First-principles data

compound & space group & functional & remark & result \\
\hline
Au2AgPdIn2 & C2, monoclinic & PBEsol & doubtful: the cells may differ in a second way, such as a distortion that only some of them made, so their differences needn't come from the stated change & minimum optical phonon frequency ω$_{min}$ at the Γ point (imaginary modes negative) 50.43 cm-1 \\
intermetallic TiAg$_{2}$Al$_{3}$ & Pm & HSE06 & - & average volume per atom 16.4 Å^3/atom \\